Calculated properties

* monoclinic NbTaLi2O6 in #15: DFT-PBE (remark: doubtful) average electron effective mass 3.07 m₀
* monoclinic W6Nb in #12, biaxially strained by +3% in the (001) plane, cell otherwise fixed: GFN1-xTB (tight binding) strain energy Es 59.13 meV atom⁻¹, mean in-plane stress (negative in compression) 16.77 GPa